Compound	Symmetry	Case	Theory	Remark	Result
monoclinic Bi₂TaSbO₈	P2/c, no. 13	-	r²SCAN	-	volume 15.8 Å^3/atom
tetragonal K₂GeBr₆	I4/m, no. 87	-	LAK	-	CBM effective mass 0.48 mₑ
rhombohedral MgBe₂Zn₂S₅	R3m, no. 160	-	r2SCAN0	-	theoretical lowest direct bandgap 5.053 eV
cubic Mo	Pm3̄n, no. 223	-	PBEsol+SOC	-	DOS near EF (about ±0.2 eV) 0.626 states/eV per atom
tetragonal CaNiO	P4₂/mmc, no. 131	-	HSE06	-	volume 14.6 Å^3/atom
Ba2Bi2O5	P21/c	+0.75% uniaxial strain along [010]	r2SCANh	-	theoretical electronic band gap 2.89 eV
tetragonal La₃Ni₂O₆	I4/mmm, no. 139	(001) biaxial strain, ε = +2.4%	AM05	-	DOS near EF (about ±0.4 eV) 0.761 states/eV per atom
Co6NiGe4	P3m1	-	optB86b-vdW	-	volume 12.2 Å^3/atom
monoclinic ordered Cd₂Sn₀.₅Si₀.₅O₄	P2/m, no. 10	-	optB88-vdW	-	theoretical lowest direct bandgap 0.570 eV
rhombohedral Ti₂VNi₃	R3̄m, no. 166	[11̄00] axis strained uniaxially by -2%	MEAM (force field)	-	volume 13.7 Å^3/atom
trigonal Yb₂O₂S	P3̄m1, no. 164	-	r²SCAN	doubtful: two programs disagree under PBEsol; 4f levels left out	theoretical electronic band gap 3.51 eV
monoclinic TiMoSe₂Te₂	C2/m, no. 12	-	vdW-DF2	-	DOS near EF (about ±0.4 eV) 0.738 states/eV per atom
monoclinic ordered Hg₀.₇₅Zn₀.₂₅Te	Pc, no. 7	-	PBEsol	-	volume 32.7 Å^3/atom
tetragonal YTiMoIr₂	I4̄m2, no. 119	-	HSE06	without LO-TO splitting	top zone-centre optical mode 296 1/cm
monoclinic MgHg₂S₃	Cc, no. 9	-	PBEsol	doubtful: it relaxed to a cell whose proportions differ from the given one's by over 8%	relative permittivity εr (electronic contribution, averaged over directions) 7.719; isotropically averaged refractive index n(λ → ∞) 2.778
orthorhombic Ti₄IrNiAl₆	Imm2, no. 44	-	PBEsol	-	DOS near EF (about ±0.4 eV) 0.692 states/eV per atom